Calculated properties

crystal; symmetry; case; theory; remark; result
NaPuCO5; P63/mmc; +1.2% biaxial strain in the (11-20) plane; PET-OMat-S (machine-learned potential); -; "energy relative to the unstrained cell 0.738 meV/atom; mean in-plane stress, positive in tension 0.728 GPa"
CrNi6Si; P4/mmm; -; MACE-MPA-0 (machine-learned potential); -; "shear modulus (Hill average) 97.60 GPa; Young's modulus (Hill average) 251.8 GPa; elastic constant C11 292.2 GPa; elastic constant C12 149.3 GPa; elastic constant C13 159.8 GPa; elastic constant C33 276.9 GPa"
WMoO₆; -; sheet, in-plane strain: -0.8%, biaxial; GGA-PBEsol; -; mean electron mass 0.42 electron masses
Fe₄Co₃Pd; I4/mmm; -; MACE-MPA-0 (machine-learned potential); doubtful: it relaxed to a cell whose proportions differ from the given one's by over 8%; bulk modulus 195 GPa